Computed values

1. ScGa4AlP6 (P3m1): OFR2 calculated Eg 1.14 eV
2. RuRh2Pt (I-4m2), +1.5% uniaxial strain along [001]: DFT (r2SCAN) calculated Eg 0.00 eV
3. CaC2-type BaO2, sheared by +3.6% between the [001] and [110] axes: PBEsol0 calculated Eg 4.44 eV
4. Sc2InN3 (I4/mmm): optB88-vdW calculated Eg 0.60 eV